[HSE06] wurtzite zinc oxide, S_O–N_O center, charge 0, spin 1/2, about Cs symmetry, nucleus: Zn with 3 O at 1.96 to 1.99 Å and 1 N at 1.97 Å, 1.97 Å from the atom with the most spin, mean of 2 alike: zinc-67 nuclear quadrupole coupling constant (NQCC) = 6.21 MHz, η = 0.50, integrated spin magnetization in the atom's Voronoi volume = 0.028 electrons, Ns↑ − Ns↓ in the atom's PAW sphere = -0.001 electrons, PAW-sphere p spin population of the atom = 0.006 electrons, atomic d spin population ρd (PAW sphere) = 0.022 electrons